Computed values

Compound  Case  Functional  Remark  −log Ka at 25 °C  Standard reaction free energy ΔG° at 25 °C [kJ/mol]
the aqueous equilibrium [Zn(C6H5O7)(H2O)3]⁻ ⇌ [Zn(C6H5O7)(OH)(H2O)]²⁻ + H2O + H⁺  ligand, in any protonation state: citrate  ωB97M-V/SMD//B3LYP-D4 with 12 explicit outer waters  this method missed its lab check; the method's mean absolute error on like measurements is 1.6 log units  13.5  77.0